Calculated properties

## the third intermediate in the aqueous cleavage of the Si-Si bond of SiF3-Si(SiH3)(GeH3)2 (a cluster model of SiGe) by HF2⁻, 3 further explicit waters, etchant at 1 mol/L, associative path; at this point: with the bond broken and a new group on the center
ωB97M-V/SMD//B3LYP-D4 results
IAO charge on the central Si atom: 2.10 e
leaving Si atom charge (IAO): -0.37 e

## ScAl in Pm-3m, La migration by the vacancy mechanism, starting from La on Al's site and a vacancy of Al, whose lowest pair has La moved to Sc's site
r2SCAN results
remark: this method missed its lab check; the whole cell distorts, so it may depend on the cell's size; may not be converged with the cell's size; an upper bound
extrinsic diffusion activation energy (fixed vacancy concentration): 1.99 eV

## reaction in which H2O2 in water oxidizes the silicon–germanium bond of the SiGe model cluster SiF3-Ge(GeH3)3, reactants plus 3 explicit H2O, etchant conc. 1 M, multistep oxidative route
PBE0-D3(BJ)/SMD//B3LYP-D4 results
remark: this method missed its lab check
G_rel of the reactant complex (RC) at 25 °C, with the infinitely separated reactants set to zero: 34.7 kJ mol⁻¹
relative Gibbs energy of TS1 (Si-O bond forming and H transfer, 25 °C, separated reactants taken as zero): 35.8 kJ mol⁻¹
Gibbs free energy of the intermediate (adduct) relative to the separated reactants at 25 °C: 32.4 kJ mol⁻¹
Gibbs energy at 25 °C of the 2nd TS (forming bond Ge–O, breaking bonds Si–Ge and O–O, one hydrogen transfer) minus that of the separated reactants: 48.8 kJ mol⁻¹
Gibbs free energy change from the separated reactants to the product complex at 25 °C: -411.5 kJ mol⁻¹

## (0001) surface of β-Si3N4 covered with NH2 (6.0 nm⁻²) and NH (6.0 nm⁻²), reaction Si-N-H* + Si2Cl6 → Si-N-Si(SiCl3)Cl2* + HCl (next cycle's ligand exchange; following N-H* + SiCl4 → N-SiCl3* + HCl and then N-SiCl3* + NH3 → N-SiCl2(NH2)* + HCl and then N-SiCl2(NH2)* + NH3 → N-SiCl(NH2)2* + HCl and then N-SiCl(NH2)2* + NH3 → N-Si(NH2)3* + HCl; the grafted Si is bonded to one NH of the surface; SiCl3 = trichlorosilyl), simulation box cross-sectional area: 1.50 nm2
transition-state theory on r²SCAN+rVV10 results
remark: this method missed its lab check on barriers; the products lie above the transition state
log10 k for the surface reaction of the adsorbed reactant (k in s⁻¹, 100 °C): 10.9
log10 k for the surface reaction of the adsorbed reactant (k in s⁻¹, 200 °C): 11.5
log10 k for the surface reaction of the adsorbed reactant (k in s⁻¹, 300 °C): 11.9
log10 k for the surface reaction of the adsorbed reactant (k in s⁻¹, 400 °C): 12.2

## splitting of surface-bound NiCl2 into surface-bound NiCl and Cl on the Ni/Si-terminated (111) face of NiSi already carrying 7.8 adsorbed nickel atoms per square nanometer, slab area 1.16 × 10⁻¹⁴ cm² per cell
optB88-vdW//rev-vdW-DF2 results
remark: the same calculation in rev-vdW-DF2 missed its lab check on clean surfaces' barriers; the barrier may be too high, as the path starts above the reactants' lowest state; the saddle has no imaginary mode on a rigid slab; the clean surface's value is doubtful
transition-state energy relative to that on the clean surface, both referenced to the gas phase: -0.35 eV

## bilayer of MoSiGeN4 (N-Si-N-Mo-N-Ge-N from the bottom) on WSi2N4 in AbBcBbA AbBcBbA stacking, anion positions in capital letters, lowest plane first, strained to remove the lattice mismatch
rev-vdW-DF2 results
remark: not checked against measurements
energy referenced to the AbBcBbA BcCaCcB stacking configuration: 60.07 meV per unit cell
perpendicular distance between facing atomic planes of neighbouring layers: 3.493 Å
potential step (top vacuum minus bottom vacuum): -570.5 mV

## elemental silicon-I, Bi on a lattice site, charge 0, spin 1/2, about Td symmetry, nucleus: Si with 4 Si at 2.36 Å, 3.86 Å from the atom with the most spin, mean of 12 alike
PBEsol on HSE06 geometries results
remark: the cell is far too small for this state; the isotropic part lacks core polarization
Fermi-contact hyperfine coupling a for silicon-29: 0.03 MHz
silicon-29 dipolar hyperfine coupling constant (A∥ − A_iso)/2: -0.52 MHz

## non-crystalline SiO2 with 2.1 O–Si(CH3)3 and 2.1 OH per nm², one impact of a neutral 50 eV Ar atom, normal incidence, aimed 0.1 Å from the highest Si atom, on a line passing 1.55 Å from H 1.8 Å above the top and 1.67 Å from H 1.9 Å above the top, slab at 0 K, at the moment of greatest force on the projectile
r²SCAN+rVV10 on r²SCAN geometries results
remark: not checked against measurements; one trajectory, not a mean; a learned potential made the glass
potential energy relative to the slab at rest and the projectile at infinity: 26.18 eV

## reaction SiH3N(CH3)2* → N(CH3)2* + SiH3* on Si-terminated MnP-type RhSi(011) (axes b < a < c) precovered with 7.6 Cl per nm², slab area 1.58 × 10⁻¹⁴ cm² per cell
RPBE//rev-vdW-DF2 results
transition-state energy relative to that on the clean surface, both referenced to the gas phase: 1.70 eV

## cubic InAl3P4 in P-43m, No. 215, Ba at the In position, chemically ordered alloy, elemental reservoirs (Δμi = 0 for all species)
r²SCAN with HSE06 band edges results
remark: not converged with the cell's size; not checked against measurements
midgap formation energy: 1.77 eV
most stable charge state with the Fermi level at midgap: -1 e

## thermal ALD of TiSi2 on Si-terminated C49-TiSi2(021) (axes a < c < b) from Ti(CH3)2Cp2, then SiH4, then H2, doses: 10 Pa for 2 s then 100 Pa for 10 s then 100 Pa for 10 s, with 5 s purges
a mean-field microkinetic model on RPBE//rev-vdW-DF2 (worse than guessing on published processes) results
remark: this model missed its lab check; the model has no sink for the precursor's carbon, so any that stays limits growth; no growth of TiSi2; that may be false, as this functional puts deposition too far uphill
net growth per cycle (GPC) of Si at 400 °C: 0.00 atoms/nm²
net growth per cycle (GPC) of Ti at 400 °C: 0.00 atoms/nm²

## hydroxylated (-111) surface of monoclinic HfO2 (2.3 terminal OH/nm², 2.3 bridging OH/nm², 2.3 H2O/nm²), O atom (bonded to C; accepting 2 H bonds from O) of intact adsorbed hexafluoroacetylacetone (enol), adsorption density 0.76 nm⁻²
HSE06 ΔSCF on r²SCAN+rVV10 geometries results
remark: its lab check passed, but had no case like this; at best metastable, as a reacted form is lower; a bond of the surface opens
binding energy Eb of the oxygen 1s level with respect to the vacuum level of the surface without adsorbates (calibrated to one measured line): 536.31 eV
oxygen 1s core-electron binding energy shift (ΔCEBE) from the same level in the substrate: 1.59 eV

## wurtzite AlN in P63mc, Zn on Al's site, charge +1, spin 1, about Cs symmetry, nucleus: N with 4 Al at 1.88 to 1.91 Å, 2.98 Å from the atom with the most spin, mean of 3 alike
DD-PBE0 on HSE06 geometries results
¹⁴N Fermi contact hyperfine constant: 0.93 MHz
dipolar hyperfine coupling T of ¹⁴N (A∥ = A_iso + 2T): 1.38 MHz
¹⁴N quadrupole coupling constant e²qQ/h: 0.36 MHz
atomic spin population (Voronoi partitioning): 0.048 electrons

## OCHCHCO on Rh(100)
rev-vdW-DF2 results
shortest interfacial O–Rh bond, adsorbate O to surface Rh: 2.06 Å
shortest interfacial C–Rh bond, adsorbate C to surface Rh: 2.00 Å
maximum O–C bond distance in the adsorbate: 1.34 Å
maximum C-C bond length within the adsorbate: 1.45 Å
maximum C–H bond distance in the adsorbate: 1.10 Å

## gas-phase reaction of RhH(PF3)3 with Si2H6 giving the oxidative-addition product RhH(SiH3)2(PF3)3
transition-state theory with Eckart tunneling on r²SCAN-D4//ωB97X-D3(BJ) results
remark: the same calculation in ωB97M-V missed its lab check on rates; overstated, as the saddle lies below the reactants; may be far slower at low pressure
log₁₀[k∞(100 °C)/(cm³ molec⁻¹ s⁻¹)]: -14.6
log₁₀[k∞(200 °C)/(cm³ molec⁻¹ s⁻¹)]: -14.7
log₁₀[k∞(300 °C)/(cm³ molec⁻¹ s⁻¹)]: -14.7
log₁₀[k∞(400 °C)/(cm³ molec⁻¹ s⁻¹)]: -14.8

## amorphous gallium zinc oxide with an atomic Ga:Zn ratio of 1:1, Ga atom (neighbours O at 1.85, 1.87 and 1.90 Å; H at 1.63 Å; nearest metal Zn at 2.95 Å; 1.63 Å from the defect) at an O vacancy holding one H (charge 0; as H on metal; the missing O was bonded to 3 Ga; nearest metals Ga at 1.9 Å, Ga at 2.0 Å, Ga at 2.4 Å, Zn at 2.9 Å and Zn at 3.4 Å)
HSE06 on r²SCAN geometries results
remark: not checked against measurements; a learned potential made the glass; it may ionize in a larger cell; this method's Ga and In couplings were 30 to 70% too small in two measured radicals; the isotropic part lacks core polarization; this form is never the stable one in HSE06
⁶⁹Ga Fermi-contact hyperfine constant: 1475 MHz
smallest-magnitude ⁶⁹Ga A-tensor principal value: 1443 MHz
⁶⁹Ga HFC tensor principal value of intermediate magnitude: 1444 MHz
principal ⁶⁹Ga HFCC (largest in magnitude): 1537 MHz